First-principles data

Task: estimate the LAK on r²SCAN geometries result for an O atom (bonded to 2 In and 2 Zn; to 3 In and 1 Zn without the defect; 3.35 Å from the defect) at an O vacancy holding one H (charge +1; as H on metal; the missing O was bonded to 3 In and 1 Zn; nearest metals Zn at 1.6 Å, In at 2.1 Å, In at 2.6 Å, Zn at 3.0 Å and In at 3.0 Å) in amorphous InGaZnO_x (In/Ga/Zn molar ratio 5/1/3) (remark: such values missed their lab check; a learned potential made the glass).
Answer: ¹⁷O C_Q 4.34 MHz